Computed values

Compound  Symmetry  Case  Method  Remark  Result
gas-phase dissociation CH2NHMe → NHMe + CH2  -  parent molecule: methylaminomethyl radical  B2GP-PLYP-D3(BJ)//ωB97X-D3(BJ)  not checked against measurements  energy required to break the bond at T = 0 K 4.20 eV
baddeleyite-type HfO₂  -  N_{O}-N_{O} associate, charge -1, spin 1/2, on the O site with 4 Hf at a mean 2.20 Å and the O site with 4 Hf at a mean 2.20 Å, about Ci symmetry, nucleus: O with 3 Hf at 2.03 to 2.11 Å, 2.94 Å from the atom with the most spin, mean of 2 alike  PBEsol on HSE06 geometries  this charge is never the stable one  isotropic ¹⁷O hyperfine constant A_iso -2.34 MHz; ¹⁷O axial hyperfine parameter b with A∥ = a + 2b -1.33 MHz; ¹⁷O NQCC -0.56 MHz; Voronoi atomic spin population ρ 0.007 electrons
reaction CO* → C* + O* on Si-terminated hexagonal MoSi2(10-11)  -  -  optB88-vdW//rev-vdW-DF2  not checked against measurements  reaction energy relative to isolated adsorbed species, without coadsorbate interactions -0.81 eV
amorphous Al₂O₃ surface bearing 7.2 OH groups per nm²  -  reaction O-[C6H15Si]* + MoO2Cl2 → O-MoOCl2(O[C6H15Si])* at a full inhibitor layer of butyl(dimethylamino)dimethylsilane (bound by SiMe2(nBu)(NMe2) + H* → SiC6H15* + C2H7N; 2.7 per nm²), less one molecule per cell,, 1.11 nm² cell, gas at 10 Pa  transition-state theory on ωB97M-V//r²SCAN+rVV10  not checked against measurements; an unconfirmed saddle; one patch of a glass that a learned potential made; the reference layer relaxed to a lower form; the slab has a lower form; with estimated vibrations  base-10 logarithm of the unimolecular rate constant from the adsorbed state in s⁻¹ at 400 °C 3.5
gaseous PbO2⁺  -  doublet, rearranged, cation of: lead dioxide  ωB97X-D3(BJ)  -  shortest Pb–O distance 2.217 Å; θ(O–Pb–O) 35 degrees
AlN(0001) surface with 3/4 ML NH₂ and 1/4 ML NH₃ atop Al, after substitution of Cl for 6.0 NH₂ per nm²  -  1.00 nm² cell  r²SCAN+rVV10  a rebuilt layer, which a real surface needn't reach; from a provisional projection; the polar slab has an unscreened field  mean ICOHP per Cl–Al bond, added Cl with 1 Al neighbours -6.73 eV; avg. Cl-Al bond order from ICOBI, added Cl on 1 Al 0.76
InGaZnO4  P2/m  Sn on Ga's site next to Zn on Ga's site, with its cations ordered, in its lowest form at each charge  DD-r²SCAN  not checked against measurements  relaxation volume of the defect with charge 0 9.9 Å³; formation energy sensitivity to equibiaxial tensile strain in the (001) plane for the defect with charge 0, ∂E_form/∂ε -81 meV/%; strain derivative of the defect formation energy under uniaxial tension along [100], charge state 0 -13 meV/%
GaN(10-10), with one NH2 on each top Ga and one H on each top N  -  O atom (in ClMoO2; bonded to Mo; accepting an H bond from N) of the adsorbed product of the step N-H* + MoO2Cl2 → N-MoO2Cl* + HCl, coverage 1.01 per nm²  r²SCAN ΔSCF on r²SCAN+rVV10 geometries  not checked against measurements; the product may have lower forms  O 1s binding energy minus that of O bonded to Mo in gaseous MoO₂Cl₂ -4.12 eV; initial-state component of the O 1s binding energy shift with respect to O bound to Mo in gaseous MoO₂Cl₂ -2.52 eV; core-hole screening part of the O 1s CLS relative to O bonded to Mo in an isolated MoO₂Cl₂ molecule -1.60 eV
F-covered Mo(110) (3.6 F atoms per nm² on the terrace)  -  etch step *MoO2 + *F → MoO2F(g) (the Mo is an adatom, and takes F from the terrace), 1.12 nm² cell  r²SCAN+rVV10  not checked against measurements; a higher saddle may lie on the way; the open-shell product is less sure  largest cumulative energy rise from any state to a later one on the reaction and desorption pathway 5.67 eV
densified amorphous SiO2  -  one CH4 molecule, at one cell's lowest site, centred 2.68 Å from the nearest atom of the undisturbed glass, closest contact H to O 2.35 Å, at rest  r²SCAN+rVV10  the glass is a bond-switching model  Bader charge q_mol of the molecule 0.00 e; largest bond distance within the molecule 1.090 Å; Δr_max of the host atoms 0.21 Å; strain energy of the glass network 0.10 eV
aqueous reaction HF + H8O7Si5 (SMILES O[Si]12O[SiH2]O[SiH](O[SiH2]O1)O[SiH2]O2) → H9FO7Si5 (SMILES O[SiH2]O[SiH]1O[SiH2]O[Si](O)(F)O[SiH2]O1)  -  undissociated molecules at 1 mol/L in pure water, no explicit solvent  ωB97M-V/C-PCM//B3LYP-D4  checked against only a few measurements  G(products) − G(reactants) at 25 °C -10.5 kJ mol⁻¹
bare Si(100), with buckled dimers (p(2×2))  -  I atom (bonded to Si) of intact adsorbed SiH2I2, coverage 0.85 per nm²  PBEsol ΔSCF on r²SCAN+rVV10 geometries  not checked against measurements; at best metastable, as a reacted form is lower  I 3d5/2 binding energy minus that of I bonded to Si in gaseous SiH₂I₂ -1.16 eV
(100) HfF₄ with one additional HfF₄ unit  -  reaction Hf* + 4 F* + SiI4(g) → HfF3I(g) + SiFI3(g) at the added Hf atom (originally bonded to 6 F), 1.52 nm² cell  RPBE//r²SCAN+rVV10  r2SCAN+rVV10 missed its lab check on which materials etch  overall reaction energy per atom removed -0.26 eV
wurtzite AlN with Mg on 16.7% of the cation sites and Ta on 8.33% of the cation sites  -  (0001) film at -3% biaxial strain, one quasi-random Al36Mg8Ta4N48 cell  DFT-LDA  the same calculation in r2SCAN+rVV10 missed its lab check  electronic dielectric constant in the basal plane 4.90; out-of-plane optical dielectric constant (parallel to c) 5.20
H⁺ release from aqueous [Al(C₂O₄)(H₂O)₄]⁺ to form dissolved [Al(C₂O₄)(OH)(H₂O)₃]  -  ligand, in any protonation state: oxalate  r²SCAN-D4/SMD//B3LYP-D4 with no outer waters and a literature proton hydration energy  the same calculation in ωB97M-V/SMD missed its lab check; the method's mean absolute error on like measurements is 4.0 log units  negative base-10 logarithm of the acid dissociation constant at 25 °C 0.6
an isolated pair of neutral Al and Xe atoms  -  lowest electronic state found  scalar-relativistic r²SCAN  -  E(next) − E(lowest) for the electron configurations found at R = 3.5 Å 0.34 eV
substitutional C at the Si site 1.9 Å below the Co/Si-terminated CoSi₂(110) surface  -  -  rev-vdW-DF2  this method missed its lab check on pure metals  ΔE_sub for C replacing Si, with μ(C) = E(CH₄, gas) − 2 E(H₂, gas) and μ(Si) = E(solid Si) per atom 3.30 eV; segregation energy E_seg with respect to the same type of site at a depth of 3.8 Å (negative if this site is favoured) -0.41 eV
amorphous Ta₂O₅ surface bearing 4.7 OH groups per nm²  -  reaction O-H* + Ru(acac)3 → O-Ru(acac)2* + Hacac (Ru(acac)3 = tris(acetylacetonato)ruthenium), 1.27 nm² cell, gas at 10 Pa  transition-state theory on optB88-vdW//r²SCAN+rVV10  r2SCAN+rVV10 missed its lab check on sticking probabilities; crowded by its periodic images; one patch of a glass that a learned potential made; the slab has a lower form  Arrhenius activation energy referenced to the adsorbed state at 250 °C 1.70 eV; base-10 logarithm of the unimolecular rate constant from the adsorbed state in s⁻¹ at 250 °C -2.8; log10(k_rev/s⁻¹) at 250 °C 0.5; log10 γ (γ = reaction probability per collision) at 250 °C -4.9
In-Ga-Zn oxide (amorphous, 3:2:1 metal atomic ratio)  -  In atom (bonded to 6 O; 3.07 Å from the defect) at an O vacancy holding two H (charge +2; as one H on metal and a hydroxyl; the missing O was bonded to 2 In, 1 Ga and 1 Zn; nearest metals Ga at 1.9 Å, Zn at 2.4 Å, In at 2.7 Å, In at 3.0 Å and In at 3.7 Å)  r2SCAN meta-GGA  not checked against measurements; a learned potential made the glass; without the cell's charged background, about 0.2 eV higher per unit of positive charge; with the core hole its sign may differ  In 1s binding energy shift in the initial-state approximation, relative to the In mean in the pristine film 0.16 eV; initial-state In 1s core-level shift (CLS) from the same atom's binding energy in the pristine structure 0.27 eV
wurtzite AlN with Mg on 16.7% of the cation sites and Ti on 16.7% of the cation sites  -  (0001) film at 0% biaxial strain, one quasi-random Al32Mg8Ti8N48 cell  r²SCAN+rVV10  not checked against measurements  unit-cell edge length a 3.186 Å; c-axis length 5.005 Å
the gas-phase silylation Mo(CH2CHCH2)Cp(CO)2 + SiH4 → Mo(CH2CHCH2)(SiH3)(CO)2 + CpH  -  -  ωB97X-D3(BJ)  -  length of the new hydrogen–carbon bond in the second reaction product 1.11 Å; Mayer bond order of the new H-C bond in the second product 0.92
β-Si₃N₄(0001) surface with 6.0 OH groups and 6.0 NH groups per nm²  -  etch step (*N)2(*NH)Si(OH) + H2O(g) → (*N)(*NH)Si(OH)2 + *NH (H2O breaking the Si-N back bond (to *N)), 1.50 nm² cell  transition-state theory on RPBE//r²SCAN+rVV10  r2SCAN+rVV10 missed its lab check on barriers; the surface is metastable, as it has a lower form  log₁₀[r(1 Torr, 25 °C)/s⁻¹] for reaction from the gas phase (r per free site) -30.5; log₁₀[r(1 Torr, 250 °C)/s⁻¹] for reaction from the gas phase (r per free site) -16.7; log₁₀[r(1 Torr, 600 °C)/s⁻¹] for reaction from the gas phase (r per free site) -9.3; log10 of the rate constant in s⁻¹ for passage from the adsorbed state through the TS at 25 °C -22.6
reaction LuCl₃(g) + e⁻ → LuCl₂(g) + Cl⁻(g)  -  -  r²SCAN-D4//ωB97X-D3(BJ)  not checked against measurements  thermochemical reaction threshold ΔE(0 K) 1.66 eV
vapor-phase ligand metathesis of Al(CH₃)₂Cl with SiH₂Cl₂ giving Al(CH₃)Cl₂ and SiH₂ClCH₃  -  -  ωB97M-V//ωB97X-D3(BJ)  -  κ_Eckart (highest TS, 100 °C) 1; κ_Eckart (highest TS, 200 °C) 1; κ_Eckart (highest TS, 300 °C) 1; κ_Eckart (highest TS, 400 °C) 1
gaseous Ir(CO)(PH3)  -  name: carbonyl(phosphine)iridium  ωB97M-V//ωB97X-D3(BJ)  -  Ir 5d contribution to the orbital occupied by the extra electron at the optimized anion geometry 76 %; Ir 6s contribution to the orbital occupied by the extra electron at the optimized anion geometry 18 %; root-mean-square orbital radius r_rms of the excess electron (relaxed anion) 1.4 Å
Ge2 Ru2 Y1  I4/mmm  r2SCAN structure  HSE06 hybrid DFT  -  mean Fermi velocity v_F 6.83 ×10⁵ m/s
amorphous In-Ga-Zn oxide (In:Ga:Zn = 2:1:1)  -  In atom (bonded to 6 O at 2.07 to 2.45 Å), defect-free, quenched sample 6  r²SCAN with semicore states  such values missed their lab check, which had only other elements; a learned potential made the glass; the sign means little, as η is near 1  ¹¹⁵In quadrupole coupling C_Q (eQV_zz/h) 216 MHz
non-crystalline SiO₂ on the (010) plane of beta-phase Ga₂O₃  -  mean line of the regular Ga atoms inside the β-Ga2O3 in a stack  r²SCAN ΔSCF on HSE06 geometries  one small model of the interface  difference of the Ga 2p binding energy from that of gaseous GaCl3 (the solid's counted from the valence band maximum of β-Ga2O3, and the gas's from the vacuum level) -10.77 eV
gas-phase dissociative electron attachment e⁻ + Te(iPr)2 → Te(iPr)⁻ + iPr  -  -  CCSD(T)//ωB97X-D3(BJ)  not checked against measurements  thermochemical reaction threshold ΔE(0 K) 0.31 eV
NiAl  Pm-3m  free-standing 0.72 nm thick (100) film, 5 atomic layers, both faces Al-terminated, with 6.1 F atoms/nm² adsorbed in an ordered layer on the top face, 300 K, current along [011]  RPBE on rescaled r²SCAN geometries  not checked against measurements  ballistic conductance per unit width for a Fermi level shift of -0.2 eV 8.94 G₀/nm; ballistic conductance per unit width for a Fermi level shift of -0.1 eV 8.50 G₀/nm; ballistic conductance per unit width for a Fermi level shift of +0.1 eV 8.65 G₀/nm; ballistic conductance per unit width for a Fermi level shift of +0.2 eV 9.27 G₀/nm
phenol adsorbed on bare Cu(111)  -  coverage 1.14 per nm², intact  r²SCAN+rVV10  this method missed its lab check  binding energy to the surface (negative if bound) -0.96 eV
tetragonal rutile SnO₂  -  Na_{Sn}, charge -3, no free-carrier scattering, 1e20 defects/cm³, averaged over directions  r²SCAN + T-matrix and Boltzmann transport  this method missed its lab check on dopants that give free carriers; the defect's scattering is probably a little low; the change in the bonds probably reaches beyond the atoms calculated  κ_ph at T = 200 K 48.1 W/m-K; κ_ph at T = 400 K 25.2 W/m-K; κ_ph at T = 600 K 17.2 W/m-K